Computed values

crystal & symmetry & functional & energy of mixing from Cs2K2ZnSb2 and Cs2K2ZnBi2 in the R-3m structure [meV/atom] \\
\hline
Cs$_{2}$K$_{2}$ZnBiSb & R3m & TPSSh & 0.823 \\